First-principles data

According to SevenNet-0 (machine-learned potential), Fe₂Ga₂Si (space group C2/m) has a volume per atom of 13.4 Å^3/atom.